Calculated properties

polar orthorhombic HfO₂ [Pca2₁], (Zr_Hf–Oᵢ) defect complex, charge +1, spin 1/2, about C1 symmetry, nucleus: Zr with 8 O at 2.05 to 2.30 Å, part of the defect, 2.2 Å from the atom with the most spin / r2SCAN on HSE06 geometries (remark: this charge is never the stable one; the electron may be partly the host's own; the isotropic part lacks core polarization; in a test radical the isotropic part was over 25% off the all-electron value) / b(⁹¹Zr) (axial hf coupling, A∥ = a + 2b) 0.40 MHz
CdTe (F-43m) with In on 1.56% of the Cd sites (2.3×10²⁰ cm⁻³), periodic array of neutral dopants, at the undoped r2SCAN+rVV10 lattice, no spin-orbit coupling / r²SCAN (remark: the same calculation in HSE06 missed its lab check) / absorption-edge blueshift of the pristine host in the rigid-band approximation (RBA) at equivalent electron doping 0.850 eV / rigid-band conductivity effective mass of the pure host at the same free-electron density 0.275 m0 / unscreened plasma frequency ħω_p (rigid-band model of the undoped host, same electron density) 1.06 eV
an S vacancy with added H near the interface of amorphous SiO2 on monolayer MoS2, 1.5 Å into the monolayer MoS2 from interface 1 / HSE06+D3(BJ) (remark: one site in one model; this method missed its lab check) / CTL (+1/0) referenced to the VBM of single-layer MoS₂ 0.61 eV / CTL (0/-1) referenced to the VBM of single-layer MoS₂ 1.39 eV
the reaction HfCpCl* → Hf(Cp)* + Cl* on Hf/N-terminated HfN(100) / harmonic transition-state theory on rev-vdW-DF2 (remark: this method missed its lab check on barriers) / decadic logarithm of the forward rate coefficient in s⁻¹ at 200 °C 0.3 / decadic logarithm of the forward rate coefficient in s⁻¹ at 300 °C 2.5 / decadic logarithm of the forward rate coefficient in s⁻¹ at 400 °C 4.1 / log10(k_rev/s⁻¹) at 300 °C, per site at unit coverages 8.7
gaseous GeMe3(dmp), name: (3-dimethylaminopropyl)trimethylgermane / binary-encounter-Bethe (BEB) theory on G0W0 levels//ωB97X-D3(BJ) (remark: not checked against measurements) / total cross section for ionization by electron impact at 70 eV 31.1 Å² / total cross section for ionization by electron impact at 100 eV 29.9 Å² / total cross section for ionization by electron impact at 200 eV 23.3 Å² / total cross section for ionization by electron impact at 500 eV 13.4 Å² / total cross section for ionization by electron impact at 1000 eV 8.08 Å²
WC [P6̄m2], Ptᵢ diffusion / r²SCAN (remark: not checked against measurements) / in-plane migration barrier, (001) plane 1.83 eV / upper bound on the migration barrier for three-dimensional diffusion 3.77 eV / dissolution energy of Pt at the rate-limiting saddle point (reference: bulk platinum) 13.81 eV / energy of the true interstitial relative to the lowest-energy configuration, in which it occupies a host site 0.22 eV / migration barrier for purely interstitial diffusion, without occupying a host lattice site 3.92 eV
Al occupying W sites at the coincidence-lattice interface of tetragonal WSi₂(110) against Ta-terminated TaN(0001) (WC structure), 0.71 nm² of interface per solute atom, surface cell ratio 4:9, relative rotation 0.2°, residual TaN strain 3.1% / 2.3% / GGA-PBEsol (remark: the same calculation in r2SCAN missed its lab check; an idealized interface, with no sites tried inside the TaN; the conductor would break within itself first) / change in ideal work of separation per segregant atom, Rice-Wang thermodynamic model, segregant on the TaN fracture surface (negative if embrittling) -0.55 eV
amorphous In2O3, In atom (neighbours O at 2.04, 2.07, 2.19, 2.19 and 2.30 Å; nearest metal In at 3.01 Å; 3.29 Å from the defect) at an O vacancy (charge +2; the missing O was bonded to 3 In; nearest metals In at 2.3 Å, In at 2.4 Å, In at 3.3 Å, In at 3.4 Å and In at 4.0 Å) / r²SCAN (remark: not checked against measurements; a learned potential made the glass; includes a lasting rearrangement of the glass; without the cell's charged background, about 0.2 eV higher per unit of positive charge; with the core hole its sign may differ) / In 1s XPS binding energy shift (initial-state approximation) referenced to the mean of all In sites in the defect-free film 0.36 eV / change in the atom's initial-state In 1s binding energy on introducing the defect 0.30 eV
Mn monomer at an A step (square microfacet) on Au(111) / r2SCAN+rVV10 / step attachment energy at the ascending step edge, relative to the terrace (negative if bound to the step) -0.868 eV
SiH(NH₂)₂(SiH₃) + H₂O₂ → SiH(NH₂)₂(OSiH₃) + H₂O (in water), non-ionized species at 1 mol·L⁻¹ in pure water, solvent not modeled explicitly / LC-ωPBE-D3(BJ)/SMD//B3LYP-D4 (remark: checked against only a few measurements) / ΔG_rxn at 25 °C -532.3 kJ/mol
F⁻-induced Si–Si bond scission in the silicon model cluster SiH(SiH₃)₂–SiH₃ in water, with 4 extra explicit water molecules and 1 M etchant, via an associative route / PBE0-D3(BJ)/SMD//B3LYP-D4 (remark: this method missed its lab check) / ΔG of the reactant complex vs. separated reactants (25 °C) 31.5 kJ/mol / free energy of the Si–F bond-forming transition state TS1 relative to the isolated reactants at 25 °C 64.9 kJ/mol / free energy of intermediate 1 (adduct) at 25 °C with respect to the separated reactants 58.2 kJ/mol / relative Gibbs energy ΔG of INT2 (bond cleaved, incoming group bound to the central atom, 25 °C, separated reactants as zero) 110.1 kJ/mol / ΔG(isolated reactants → IM3) at 25 °C (bond broken and new group on the center in IM3) 118.9 kJ/mol / ΔG_TS4 relative to the sum of the isolated reactants (H transfer, T = 25 °C) 116.7 kJ/mol
I-doped ZnSe (F-43m, 6.9×10²⁰ cm⁻³, 3.12% of Se sites substituted), periodic dopants in the neutral charge state, lattice vectors of the r2SCAN-relaxed undoped host, spin-orbit effects omitted / LAK on r2SCAN geometries (remark: the same calculation in HSE06 missed its lab check) / theoretical shift in band-gap energy when the undoped host is given as many electrons, balanced by a uniform positive background charge -0.006 eV
the reaction N2O* → NO* + N* on Mo(110) precovered with 2.3 acac per nm², 1.75 nm² cell, acac: acetylacetonate / optB88-vdW//rev-vdW-DF2 (remark: the same calculation in rev-vdW-DF2 missed its lab check on clean surfaces' barriers; the layer has a lower arrangement that the search missed; the barrier may be too high, as the path starts above the reactants' lowest state; the layer rearranges into a higher form than its reference, and a lower one may exist; the clean surface's cell may differ in width; the clean surface's value is doubtful) / ΔETS relative to the clean surface (gas-phase reference for both) 0.43 eV
α-cristobalite SiO₂(101) slab bearing 4.9 single silanols (≡Si-OH) per square nanometer of surface, band of the skeletal bend at CH bonded to two C and Hf (mixed with the bend of CH bonded to two C and Hf; skeletal bend at Hf bonded to five C and three O; the higher in wavenumber of 2 such; 2 modes per cell) at the reacting site before the step O-Hf(C5H5)(OH)2* + H2O → O-Hf(OH)3* + CpH (earlier: HfCp(NMe2)3 binds at O-H and loses NMe2 as HNMe2, then H2O replaces the grafted group's NMe2 with OH, releasing HNMe2 (twice)), supercell cross-section 1.6 nm² / r2SCAN+rVV10 (remark: such values missed their lab check in r2SCAN+rVV10) / minimum harmonic wavenumber among the band's modes 858 cm^-1 / maximum harmonic wavenumber among the band's modes 862 cm^-1
bare Rh(111), ordered monolayer of the carboxylic acid C5H10O2 (R-COOH → RCOO* + ½ H2, R = butyl) / optB88-vdW on rev-vdW-DF2 geometries (remark: not checked against measurements; a small difference, which magnifies errors) / differential reaction energy per molecule from 4.02 to 4.60 molecules/nm² (negative = favorable) -1.6 eV / differential reaction energy per molecule from 4.60 to 5.36 molecules/nm² (negative = favorable) -1.1 eV
InP, (Cd_In–Cd_In) defect complex, charge -1, spin 1/2, about C2v symmetry, nucleus: P with 4 In at 2.56 to 2.57 Å, 8.34 Å from the atom with the most spin, mean of 2 alike / r2SCAN on HSE06 geometries (remark: probably depends on the cell's size) / Voronoi spin population of the atom 0.027 electrons
Si, (S_Si–Niᵢ) defect complex, charge +1, spin 1/2, about C1 symmetry, nucleus: Si with 4 Si at 2.35 to 2.36 Å, 4.64 Å from the atom with the most spin / PBEsol on HSE06 geometries (remark: the isotropic part lacks core polarization) / A_iso(²⁹Si) -21.0 MHz / anisotropic HF interaction constant b for ²⁹Si (defined by A∥ = a + 2b) -1.62 MHz
the gas-phase abstraction Ta(CH3)3Cl2 + CH3 → Ta(CH3)3Cl + CH3Cl / r2SCAN-D4//ωB97X-D3(BJ) (remark: the same calculation in ωB97M-V missed its lab check on activation energies; the saddle lies below the separated products; strong spin-orbit coupling is left out) / activation enthalpy at 298 K relative to the separated reactants on the doublet surface 68.6 kJ/mol
interstitial H near the pseudomorphic Al₀.₅Ga₀.₅N/GaN(0001) interface, 5.3 Å from interface 1 on the GaN side, Ga-polar GaN(0001)/Al₀.₅Ga₀.₅N, bound to 1 N in the +1 charge state and 3 Ga in the -1 state / HSE (remark: one site in one model; its depth differs with its charge; this method missed its lab check) / thermodynamic charge-state transition energy (+1/-1) from the valence band top of Al₀.₅Ga₀.₅N 3.37 eV
amorphous indium gallium zinc oxide with an atomic ratio of In:Ga:Zn = 3:2:1, Ga atom (with a share of the trapped electrons; neighbours O at 1.86, 1.89 and 1.95 Å; nearest metal Zn at 2.71 Å; 1.67 Å from the defect) at an O vacancy (charge 0; the missing O was bonded to 2 In, 1 Ga and 1 Zn; nearest metals Zn at 1.5 Å, Ga at 1.7 Å, In at 2.2 Å, In at 2.7 Å and In at 3.2 Å) / LAK on r2SCAN geometries (remark: such values missed their lab check; a learned potential made the glass; the sign means little, as η is near 1) / nuclear quadrupole coupling constant C_Q of ⁷¹Ga 13.6 MHz / EFG tensor asymmetry 0.88
amorphous indium gallium zinc oxide with an atomic ratio of In:Ga:Zn = 2:1:2, In atom (bonded to 5 O; 3.85 Å from the defect) (the lower in coupling of 2 such) at an O vacancy holding one H (charge +1; as H on metal; the missing O was bonded to 2 In and 1 Ga; nearest metals In at 2.0 Å, Ga at 2.0 Å, In at 2.1 Å, Ga at 3.2 Å and Zn at 3.6 Å) / r²SCAN (remark: such values missed their lab check, which had only other elements; a learned potential made the glass; includes a lasting rearrangement of the glass) / C_Q (e²qQ/h) of ¹¹⁵In -303 MHz / EFG tensor asymmetry 0.43
amorphous Ga-Zn-O with Ga:Zn = 5:1, O atom (bonded to 3 Ga; 3.10 Å from the defect) at an O vacancy holding two H (charge +2; as one H on metal and a hydroxyl; the missing O was bonded to 3 Ga; nearest metals Ga at 1.6 Å, Ga at 2.6 Å, Ga at 3.0 Å, Ga at 3.3 Å and Ga at 3.3 Å) / r²SCAN (remark: not checked against measurements; a learned potential made the glass; without the cell's charged background, about 0.2 eV higher per unit of positive charge; with the core hole its sign may differ) / O 1s XPS binding energy shift (initial-state approximation) referenced to the mean of all O sites in the defect-free film 0.47 eV / change in the atom's initial-state O 1s binding energy on introducing the defect 0.32 eV
Nb substituting for one W atom at a depth of 1.5 Å in W(100) / rev-vdW-DF2 (remark: this method missed its lab check on pure metals) / E_f(Nb_W) with respect to solid Nb and W -0.19 eV / segregation energy relative to the equivalent site 4.6 Å below the surface (negative if this site is favored) -0.02 eV
gas-phase dissociative ionization e⁻ + Co(CO)2(NO)(NMe3) → Co(CO)2(NO) + NMe3⁺ + 2 e⁻ / B2GP-PLYP-D3(BJ)//ωB97X-D3(BJ) (remark: not checked against measurements) / thermochemical threshold Eth(0 K) 8.96 eV